DFT results

compound & symmetry & case & functional & result & experiment \\
\hline
orthorhombic Al3B3N4As2 & Amm2 & - & PBE+D3(BJ) & ρ_calc 3.151 g/cm3; nearest-neighbor distance averaged over all atoms 1.654 Å; lattice parameter a 6.656 Å; cell length b 2.828 Å; lattice constant c 17.88 Å; As-site bond distance averaged over the first neighbor shell 1.964 Å & - \\
cubic HfW & Pm-3m & - & DFT (PBE) & density of electronic states g(E) within roughly 0.2 eV on either side of the Fermi level 1.567 states/eV per atom; average electron speed at the Fermi level 5.008 10⁵ m/s & - \\
tetragonal NbTiN2 & P4/mmm & at the lattice parameters of HfTiN2 & r2SCAN meta-GGA & calculated band gap Eg 0.00 eV & - \\
cubic SiC (carborundum) & F-43m & at the lattice parameters of GeC & HSE06@PBE & calculated smallest direct gap 5.536 eV & unstrained SiC (3C, F-43m): smallest direct gap = 6.0 eV (298 K) \\
CsNaCrF6 & Imma & - & PBE+U & lattice parameter a 7.522 Å; cell length b 7.901 Å; lattice constant c 10.47 Å & - \\
tetragonal ordered Hf0.5Ti0.5O2 & P-4m2 & - & MACE-MPA-0 (machine-learned potential) & V/N 10.7 Å^3/atom & - \\
As2Se3 & - & sheet, on the lattice of As2S3 & HSE06@PBE & calculated band gap Eg 1.82 eV & - \\
WV3O8 & Cmmm & - & SevenNet-l3i5 (machine-learned potential) & frequency of the lowest Γ-point optical mode (negative values denote imaginary frequencies) -578.3 cm-1 & - \\